First-principles data

At the HSE06 on r²SCAN geometries level, an In atom (bonded to 6 O; 3.98 Å from the defect) at an O vacancy with one H 2.3 Å away (charge -1; as H on metal; the missing O was bonded to 1 In, 2 Ga and 1 Zn; the metals nearest to the vacant site are Ga at 1.6 Å, In at 1.7 Å, Ga at 2.5 Å, Zn at 2.6 Å and In at 3.7 Å) in amorphous multicomponent oxide with In, Ga and Zn cations in a mole ratio of 1:2:1 (remark: such values missed their lab check, which had only other elements; a learned potential made the glass; metals trap two of the electrons, and in HSE06 such forms are almost never as stable as charge +1; the sign means little, as η is near 1) shows a ¹¹⁵In C_Q of 297 MHz. At the DFT-r2SCAN level, an In atom (bonded to 5 O at 2.09 to 2.17 Å) in amorphous multicomponent oxide with In, Ga and Zn cations in a mole ratio of 1:4:1 (defect-free, quenched sample 5) (remark: such values missed their lab check, which had only other elements; a learned potential made the glass) shows a ¹¹⁵In C_Q of 252 MHz and a quadrupolar asymmetry parameter ηQ of 0.13. According to HSE06 on r²SCAN geometries, an In atom (bonded to 5 O; to 6 O without the defect; 2.12 Å from the defect) at an O vacancy with one H 2.1 Å away (charge -1; as H on metal; the missing O was bonded to 3 In and 1 Zn; the metals nearest to the vacant site are Zn at 1.7 Å, In at 1.7 Å, In at 2.1 Å, In at 2.6 Å and Zn at 3.6 Å) in amorphous multicomponent oxide with In, Ga and Zn cations in a mole ratio of 2:1:2 (remark: such values missed their lab check, which had only other elements; a learned potential made the glass; it may ionize in a larger cell; metals trap two of the electrons, and in HSE06 such forms are almost never as stable as charge +1) has a ¹¹⁵In C_Q of 206 MHz. According to HSE06 on r²SCAN geometries, an In atom (bonded to 5 O; 2.99 Å from the defect) at an O vacancy holding one H (charge +1; as H on metal; the missing O was bonded to 2 Ga and 1 Zn; nearest metals Ga at 1.7 Å, Ga at 1.7 Å, Zn at 2.6 Å, Ga at 3.5 Å and Zn at 3.5 Å) in amorphous multicomponent oxide with In, Ga and Zn cations in a mole ratio of 2:3:1 (remark: such values missed their lab check, which had only other elements; a learned potential made the glass; includes a lasting rearrangement of the glass) has a ¹¹⁵In C_Q of 106 MHz. According to HSE06 on r²SCAN geometries, an In atom (bonded to 6 O; 2.61 Å from the defect) at interstitial H (charge -1; as a hydroxyl; nearest metals Ga at 2.3 Å, In at 2.6 Å, In at 2.8 Å, In at 2.8 Å and Ga at 3.0 Å) in amorphous multicomponent oxide with In, Ga and Zn cations in a mole ratio of 3:1:2 (remark: such values missed their lab check, which had only other elements; a learned potential made the glass; it may ionize in a larger cell; metals trap two of the electrons, and in HSE06 such forms are almost never as stable as charge +1) has a ¹¹⁵In C_Q of 160 MHz. At the LAK on r²SCAN geometries level, an In atom (bonded to 6 O; to 5 O without the defect; 3.42 Å from the defect) at an O vacancy holding two H (charge +2; as one H on metal and a hydroxyl; the missing O was bonded to 3 In; nearest metals In at 2.2 Å, In at 2.3 Å, In at 2.4 Å, In at 3.2 Å and In at 3.2 Å) in a-In2O3 (remark: such values missed their lab check, which had only other elements; a learned potential made the glass) shows a ¹¹⁵In C_Q of 284 MHz. According to DFT-r2SCAN, an In atom (with a share of the trapped electrons; neighbours O at 2.09, 2.21, 2.32 and 2.38 Å; nearest metal In at 3.03 Å; 2.85 Å from the defect) at interstitial H (charge -1; as a hydroxyl; nearest metals Zn at 2.5 Å, In at 2.6 Å, In at 2.8 Å, In at 2.9 Å and In at 3.3 Å) in amorphous multicomponent oxide with In, Ga and Zn cations in a mole ratio of 10:1:1 (remark: such values missed their lab check, which had only other elements; a learned potential made the glass; it may ionize in a larger cell; metals trap two of the electrons, and in HSE06 such forms are almost never as stable as charge +1) has a ¹¹⁵In C_Q of -387 MHz and a quadrupolar asymmetry parameter ηQ of 0.27. According to HSE06 on r²SCAN geometries, an In atom (bonded to 5 O; 3.70 Å from the defect) at an O vacancy (charge +2; the missing O was bonded to 4 In; nearest metals In at 2.1 Å, In at 2.2 Å, In at 2.4 Å, In at 2.6 Å and In at 3.5 Å) in non-crystalline In-Ga oxide of metal composition In:Ga = 3:1 (remark: such values missed their lab check, which had only other elements; a learned potential made the glass; the structure isn't a minimum in HSE06) has a ¹¹⁵In C_Q of 301 MHz. According to DFT-r2SCAN, an In atom (bonded to 6 O; 2.48 Å from the defect) at interstitial H (charge +1; as a hydroxyl; nearest metals In at 2.5 Å, Zn at 2.6 Å, In at 2.6 Å, Zn at 2.7 Å and Zn at 2.8 Å) in amorphous multicomponent oxide with In, Ga and Zn cations in a mole ratio of 2:1:3 (remark: such values missed their lab check, which had only other elements; a learned potential made the glass) has a ¹¹⁵In C_Q of -162 MHz and a quadrupolar asymmetry parameter ηQ of 0.38. At the DFT-r2SCAN level, an In atom (bonded to 5 O; to 6 O without the defect; 3.08 Å from the defect) at interstitial H (charge +1; as a hydroxyl; nearest metals Zn at 2.3 Å, Zn at 2.4 Å, Zn at 2.6 Å, In at 2.8 Å and Zn at 3.0 Å) in amorphous In-Ga-Zn oxide (In:Ga:Zn = 5:1:3) (remark: such values missed their lab check, which had only other elements; a learned potential made the glass) shows a ¹¹⁵In C_Q of -231 MHz and a quadrupolar asymmetry parameter ηQ of 0.82. At the LAK on r²SCAN geometries level, an In atom (bonded to 5 O; 3.34 Å from the defect) at an O vacancy holding two H (charge 0; as two H on metals; the missing O was bonded to 3 In and 1 Zn; nearest metals In at 2.0 Å, In at 2.1 Å, In at 2.4 Å, Zn at 2.7 Å and In at 3.3 Å) in non-crystalline In-Zn oxide of metal composition In:Zn = 2:1 (remark: such values missed their lab check, which had only other elements; a learned potential made the glass) shows a ¹¹⁵In C_Q of -176 MHz. At the HSE06 on r²SCAN geometries level, an In atom (bonded to 6 O; 3.98 Å from the defect) at an O vacancy holding one H (charge +1; as H on metal; the missing O was bonded to 4 In; nearest metals In at 2.1 Å, In at 2.1 Å, In at 2.4 Å, In at 2.5 Å and Ga at 3.4 Å) in non-crystalline In-Ga oxide of metal composition In:Ga = 2:1 (remark: such values missed their lab check, which had only other elements; a learned potential made the glass) shows a ¹¹⁵In C_Q of -249 MHz.